First-principles data

Task: estimate the DD-RSH-CAM result for a Rh atom occupying a Sb lattice site (Rh_Sb) in orthorhombic antimony triselenide (space group Pnma) (Wyckoff 4c, CN = 5 (Se), d_avg = 2.84 Å) (remark: this charge state isn't settled).
Answer: nearest-neighbour Rh–Se distance, charge state -4 2.42 Å and rhodium displacement from the lattice site in the -4 charge state 1.88 Å

Q: What does HSE06 on r2SCAN geometries give for Ge-site Bi impurity at the 90-degree Shockley partial dislocation in Ge (germanium) (space group Fd-3m) (Burgers vector 1/6⟨112⟩, line along ⟨110⟩, glide plane (111), core structure: glide set, with the double-period reconstruction, one defect per 16.1 Å of line) (remark: the same calculation in r2SCAN missed its lab check in Si; an electronic state is unsure)?
A: The segregation energy to the dislocation with E_F at VBM + 0.04 eV, sign chosen so that positive means attraction is 0.36 eV and the segregation energy to the dislocation with E_F at VBM + 0.61 eV, sign chosen so that positive means attraction is 0.40 eV.

Q: What does r²SCAN give for an O atom (bonded to 1 In, 1 Ga and 2 Zn; 3.91 Å from the defect) at an O vacancy holding one H (charge +1; as H on metal; the missing O was bonded to 2 In and 2 Zn; nearest metals In at 1.9 Å, Zn at 2.0 Å, Zn at 2.2 Å, In at 3.0 Å and Ga at 3.0 Å) in amorphous oxide with a metal composition of In:Ga:Zn = 1:1:4 (remark: such values missed their lab check; a learned potential made the glass)?
A: The ¹⁷O NMR quadrupolar coupling parameter C_Q is 3.12 MHz and the asymmetry parameter η of the electric field gradient tensor is 0.63.

Q: What does DFT-LDA give for a bilayer of GaSe-type GaInTe2 (Te-Ga-In-Te from the bottom) on GaSe-type GaInTe2 (Te-In-Ga-Te from the bottom) in AbbA CbbC stacking (anion positions in capital letters, lowest atomic plane first) (remark: not checked against measurements)?
A: The relative energy with respect to AbbA BaaB stacking is -16.52 meV per unit cell, the vertical distance between the nearest atomic planes of adjacent layers is 3.064 Å, the interlayer shear phonon frequency with the layers treated as rigid is 17.4 cm⁻¹ and the rigid-layer compressional mode frequency is 20.8 cm⁻¹.